monoclinic GeClBr (C2/m), at 2 GPa by r2SCAN+rVV10 -> average volume per atom 25.8 Å^3/atom
orthorhombic MgLi<sub>2</sub>Cl<sub>4</sub> (Cmmm) by HSE06 -> unit-cell edge length a 7.312 Å, b 10.38 Å, c-axis lattice parameter 3.628 Å, theoretical density 2.171 g cm⁻³, avg. NN distance r<sub>NN</sub> 2.513 Å
monoclinic GaScLa<sub>2</sub>O<sub>6</sub> (C2/m) by SevenNet-l3i5 (machine-learned potential) -> formation enthalpy -3.09 eV per atom
trigonal SrSbAsO<sub>6</sub> (P312) by WC -> computed E<sub>g</sub> (direct) 3.426 eV
K2MnBr4 (I4/mmm), on the lattice of Rb2MnBr4 by HSE06 -> computed bandgap 3.54 eV
monoclinic Sr<sub>2</sub>GeS<sub>3</sub> (C2/c) by DD-r2SCANH -> computed bandgap 3.58 eV
hexagonal Sn<sub>2</sub>Rh<sub>3</sub>Ba (P6/mmm) by r²SCAN -> average volume per atom 21.1 Å^3/atom
tetragonal Zn<sub>4</sub>CdS<sub>3</sub>Se<sub>2</sub> (I-4m2) by WC (remark: doubtful: it includes the strain energy of another functional's geometry) -> formation enthalpy -0.72 eV per atom